Simulation summary

compound; space group; system; functional; remark; result
clean Rh(111); -; "band of the in-plane vibration of H bonded to three Rh (the lower in wavenumber of 2 such; one mode per cell) at the reacting site before the step OMe* + H* → MeOH (earlier: MeOH dissociates at a bond to H), slab model with a cell area of 1.0 nm²"; r2SCAN+rVV10; not checked against measurements; infrared intensity (per cell, field normal to the surface) 0.1 km/mol
Pd2Si; P-62m; He migration by the interstitial mechanism; r2SCAN+rVV10 on rescaled r2SCAN geometries; not checked against measurements; "migration barrier for diffusion within the (001) plane (without zero-point energy) 1.70 eV; migration barrier for diffusion within the (001) plane (with zero-point energy from r2SCAN) 1.70 eV"
dissociation of adsorbed Al(CH3)3Br into Al(CH3)3* and Br* on Al-terminated ZrAl3(110) (D0₂₃ structure); -; -; harmonic transition-state theory on optB88-vdW//rev-vdW-DF2; "the same calculation in rev-vdW-DF2 missed its lab check on barriers; only an estimate, as no saddle converged"; "log10 of the forward rate constant in s⁻¹ (200 °C) 11.1; log10 of the forward rate constant in s⁻¹ (300 °C) 11.2; log10 of the forward rate constant in s⁻¹ (400 °C) 11.4; log10 of the backward rate constant in s⁻¹ (300 °C, per site at unit coverages) 8.3"
antipolar orthorhombic Pbca ZrO2 with an yttrium cation fraction of 12.5% and a compensating oxygen-vacancy concentration of 3.12% of O sites; -; Zr28Y4O62 SQS supercell, one configuration, matched to the polar phase's (001) plane at 0% biaxial strain, own lowest-energy orientation; HSE06 on r2SCAN+rVV10 geometries; "not checked against measurements; a more distorted form of the stress-free polar phase is lower"; "highest filled level relative to the polar Pca21 film's (aligned at the anions) -0.08 eV; lowest empty level relative to the polar Pca21 film's (aligned at the anions) 0.21 eV"
hafnium interstitial in amorphous Ru37Ta37N26; -; inserted into the largest voids, then relaxed, average over sites; PBEsol on r2SCAN geometries; "not checked against measurements; a learned potential made the glass"; solution energy (against bulk Hf) -1.06 eV
β-gallia; C2/m, monoclinic; Zn_Ga–V_O pair, charge 0, spin 1/2, on the O site with 3 Ga at a mean 1.91 Å and the Ga site with 6 O at a mean 2.00 Å, about C1 symmetry, nucleus: O with 3 Ga at 1.84 to 1.95 Å, 1.84 Å from the atom with the most spin; r2SCAN on HSE06 geometries; "this charge is never the stable one; in a test radical the isotropic part was over 25% off the all-electron value"; "isotropic ¹⁷O hyperfine coupling a -48.2 MHz; axial ¹⁷O hyperfine coupling b (A∥ = a + 2b) -9.77 MHz"
bare m-ZrO2(-111) surface; -; ordered monolayer of the carboxylic acid C7HF5O2 (R-COOH → RCOO* + H*, R = pentafluorophenyl, H* on a surface anion); r2SCAN+rVV10 on rev-vdW-DF2 geometries; this kind of calculation missed its lab check; packing density with the lowest energy per molecule (out of 2.25 and 3.38) 2.25 molecules/nm²
gas-phase ion-pair formation e⁻ + Fe(C6H6)(C4H6) → Fe(C6H6)⁻ + 1,3-C4H6⁺ + e⁻; -; ligand: butadiene; ωB97M-V//ωB97X-D3(BJ); "not checked against measurements; the double hybrid and the other functionals disagree; a ground state's spin is unsure; spin-contaminated"; thermochemical threshold energy at 0 K 10.63 eV
monoclinic ordered Ga₀.₁₂₅Al₀.₈₇₅N; No. 8; Al-site Bi, ordered alloy, Wyckoff position 4b, coordinated by 4 N at an average distance of 1.89 Å; HSE06; "spin-orbit coupling matters here, and is left out; a charge may not be stable; the host's gap may be too narrow"; "transition level above valence band (0/-1) 4.71 eV; transition level below conduction band (0/-1) 0.52 eV; transition level above valence band (-1/-2) 4.90 eV; transition level below conduction band (-1/-2) 0.33 eV"
wet-etch step in which aqueous OH⁻ breaks the Hf-O bond of the HfO2 cluster model HfF3-OHf(OH)3; -; hydrolysis in 1 M etchant with 3 extra explicit solvent waters; r2SCAN-D4/SMD//B3LYP-D4; "this method missed its lab check; includes the metal's uptake of water; the metal may hold too few waters; forms with a further bridge, which can be much lower, were left out"; "Gibbs energy of the reactant complex relative to the separated reactants (25 °C) -179.1 kJ/mol; Gibbs energy of the transition state relative to the separated reactants (Hf-O breaks, 25 °C) -116.2 kJ/mol; Gibbs energy of the product complex relative to the separated reactants (25 °C) -137.2 kJ/mol"
amorphous InGaZnO_x (In/Ga/Zn molar ratio 2/1/1); -; "O vacancy holding one H (charge 0; as H on metal; the missing O was bonded to 2 In and 1 Ga; nearest metals In at 1.7 Å, Ga at 2.0 Å, In at 2.2 Å, Zn at 3.8 Å and In at 3.9 Å)"; r2SCAN; "not checked against measurements; a learned potential made the glass; it may ionize in a larger cell; this form is never the stable one in HSE06"; "standard deviation of the whole ESR pattern from In, Ga and H hyperfine splittings 309.0 mT; standard deviation of the whole ESR pattern from In, Ga and H hyperfine splittings (without the nucleus that adds most) 198.9 mT; participation ratio of the spin (as a share of a cell of about 170 atoms) 0.055"
RhSi (rhodium silicide); P2_13, cubic; B20 structure, shear on the (001) plane in the [100] direction, all other stress components relaxed to zero; r2SCAN; -; "distance between the Rh-Rh neighbours that the load stretches most (at 15.8% shear strain) 3.216 Å; distance between the Rh-Rh neighbours that the load stretches most (at 17.5% shear strain) 3.283 Å; distance between the Rh-Rh neighbours that the load stretches most (at 18.4% shear strain) 3.324 Å; distance between the Rh-Rh neighbours that the load stretches most (at 19.2% shear strain) 3.368 Å; distance between the Rh-Rh neighbours that the load stretches most (at 21% shear strain) 3.569 Å"
reaction AlH(hfac)* → AlH* + hfac* on Al/Cu-terminated θ-CuAl2(101); -; hfac: hexafluoroacetylacetonate; rev-vdW-DF2; "this method missed its lab check; the saddle has no imaginary mode on a rigid slab"; activation barrier from the adsorbed reactant 1.44 eV
4H-SiC; P63mc; Sc on Si's site next to vanadium (V, which isn't a vacancy) on Si's site, 4H polytype, charge -1, spin 1/2, on the quasi-cubic site of Si and the quasi-cubic site of Si, about C1 symmetry, nucleus: Sc with 4 C at 2.10 to 2.14 Å, part of the defect, 3.09 Å from the atom with the most spin; HSE06; transition-metal guests' couplings missed their lab check; "isotropic ⁴⁵Sc hyperfine coupling a -13.6 MHz; axial ⁴⁵Sc hyperfine coupling b (A∥ = a + 2b) -1.84 MHz"
amorphous InGaZnO_x (In/Ga/Zn molar ratio 1/3/6); -; "O atom (of a hydroxyl; neighbours Zn at 1.97 Å (which has 4 O), Zn at 2.10 Å (3 O), Zn at 2.12 Å (4 O); H at 0.973 Å; 0.97 Å from the defect) at interstitial H (charge -1; as a hydroxyl; nearest metals Zn at 2.6 Å, Zn at 2.7 Å, Zn at 2.9 Å, Ga at 3.0 Å and In at 3.2 Å)"; HSE06 ΔSCF on r2SCAN geometries; "a learned potential made the glass; it may ionize in a larger cell; metals trap two of the electrons, and in HSE06 such forms are almost never as stable as charge +1; without the cell's charged background, about 0.2 eV higher per unit of positive charge"; core-level O 1s binding-energy shift (relative to its element's mean in the defect-free film) 0.60 eV
N on Si's site near the interface of SiO2 on Si0.75Ge0.25(001) strained to Si; -; 2.4 angstroms inside the Si0.75Ge0.25 from interface 1; HSE06; "one site in one model; includes a wider rearrangement of the stack; this method missed its lab check"; transition level above valence band of Si0.75Ge0.25 (0/-1) 0.62 eV
amorphous ZrO2 on amorphous SiO2; -; "O atom (bonded to 1 H at 0.96 Å, 1 Si at 1.67 Å and 1 Zr at 2.28 Å; bonded to the added H; 1.6 Å into the amorphous SiO2 from the interface) at interstitial H (charge +1; 2.0 Å into the amorphous SiO2 from the interface) in a stack"; r2SCAN ΔSCF on HSE06 geometries; "atoms' shifts narrowly missed their lab check; one small model of the interface; not converged with the cell's size"; core-level O 1s binding-energy shift (relative to the same atom without the defect) 3.46 eV
clean Re(0001); -; ordered monolayer of the carboxylic acid C13H26O2 (R-COOH → RCOO* + ½ H2, R = dodecyl), surface density 4.36 molecules per nm², 2 in each cell; r2SCAN+rVV10 on rev-vdW-DF2 geometries; not checked against measurements; "reaction energy per molecule (from the uncoated surface and the gas, negative if favourable) -2.54 eV; work function of the uncoated surface 5.17 eV"
tetragonal barium titanium oxide; -; Er_Ba, each chemical potential set to the energy per atom of the pure element; r2SCAN with HSE06 band edges; "the perfect host is probably unstable at 0 K; the guest's 4f shell is frozen; not checked against measurements"; "formation energy with Fermi level in mid gap -1.78 eV; most stable charge with Fermi level in mid gap 1 e"
amorphous In-Ga-Zn oxide (In:Ga:Zn = 1:1:4); -; nearest metal to an H on metal at an O vacancy holding two H (charge 0); LAK ΔSCF on r2SCAN geometries; "not checked against measurements; a learned potential made the glass; some sites include a lasting rearrangement of the glass"; "core-level Zn 2p binding-energy shift (relative to its element's mean in the defect-free film, highest of 7 sites where that is Zn) 0.46 eV; scatter (1σ) of the core-level Zn 2p binding-energy shift (over 7 sites where that is Zn) 0.25 eV"
one Cd atom on free-standing monolayer 1H-WSe2 with a vacancy of one W and three of its Se neighbours (cut from the upper face); -; -; HSE06+rVV10 on r2SCAN+rVV10 geometries; "not checked against measurements; leaving the opening costs more"; "barrier to pass through the sheet from where it lands (from above) 0.41 eV; barrier to pass through the sheet from where it lands (from below) 0.20 eV"
ordered Mg0.125Zn0.875Se; F-43m, cubic; Ag_i, alloy with ordered site occupancies; HSE06 + a hydrogenic model with r2SCAN's band mass; "a lower state may be missing; less sure for a partly filled d or f shell; the host's gap may be too narrow; this method missed its lab check"; "transition level above valence band (+1/0) 2.47 eV; transition level below conduction band (+1/0) 0.02 eV"
the reaction Co(CH2CHCH2)(CO)3* → Co(CO)3* + CH2CHCH2* on Co/Si-terminated CoSi2(110); -; -; harmonic transition-state theory on RPBE//rev-vdW-DF2; "an adsorbed state has a lower form, perhaps behind a barrier; the path may rise further; only an estimate, as no saddle converged; further bonds break past the saddle; the reactant is unbound in this method, so this means little"; "log10 of the forward rate constant in s⁻¹ (200 °C) 12.2; log10 of the forward rate constant in s⁻¹ (300 °C) 12.2; log10 of the forward rate constant in s⁻¹ (400 °C) 12.2"
a shorted capacitor of monoclinic (P21/c) Hf0.5Zr0.5O2 (001) between Rh(110) electrodes; -; 8 cation planes thick, ordered alloy, clamped to the polar phase's lattice, twofold axis a along the polar phase's long axis, fcc Rh strained to fit the film, abrupt single-domain model; RPBE on r2SCAN+rVV10 geometries; not checked against measurements; "energy relative to the same capacitor with a polar film -105 meV per formula unit; part of the energy relative to the polar capacitor that comes from the two interfaces and the field -0.30 J/m²"